| formula | case | theory | remark | shortest Hf(adsorbate)-Rh(surface) bond length [Å] |
|---|---|---|---|---|
| HfCp(NMe2)3 adsorbed on bare Rh(111) | coverage 1.01 per nm², intact | rev-vdW-DF2 | partly dissociated, with a bond stretched by over 18% | 2.62 |